According to DFT-PBEsol, substitutional Mo on the Nb site in TiAl3-type Ga$_{3}$Nb (11.1% Mo) has an electronic density of states near the Fermi level (within about 0.4 eV) of 0.231 states/eV per atom. According to DFT-PBEsol, substitutional S on the C site (site 1 of 2) in trigonal W$_{2}$C in P$\bar{3}$1m (1 in 9) has an electronic density of states near the Fermi level (within about 0.4 eV) of 0.527 states/eV per atom.